{"compound": "TiN(111) with NH adsorbed at full coverage in the would-be N positions of the next layer", "system": "reaction N-H* + HfCp(NMe2)3 → N-Hf(C5H5)(NMe2)2* + HNMe2 (HfCp(NMe2)3 = (cyclopentadienyl)tris(dimethylamido)hafnium), 0.93 nm² cell, gas at 10 Pa", "method": "transition-state theory on r²SCAN+rVV10", "remark": "this method missed its lab check on sticking probabilities; a higher saddle may lie on the way; crowded by its periodic images; the saddle covers only part of the step", "Arrhenius activation energy of the reaction from the adsorbed state (250 °C) [eV]": 1.69, "log10 of the prefactor of the reaction from the adsorbed state in s⁻¹ (250 °C)": 9.9, "log10 of the rate constant of the reaction from the adsorbed state in s⁻¹ (250 °C)": -6.3, "log10 of the reverse rate constant in s⁻¹ (250 °C)": 9.8, "log10 of the reaction probability per collision (250 °C)": -17.6}
{"compound": "amorphous HfO2 with 6.7 F per nm²", "system": "bis(cyclopentadienyl)ruthenium adsorbed, 1.19 nm² cell", "method": "r²SCAN+rVV10", "remark": "one patch of a glass that a learned potential made; the slab has a lower form", "shortest distance from the molecule's H to the surface's Hf [Å]": 2.60, "net Bader charge of the adsorbed molecule [e]": 0.07}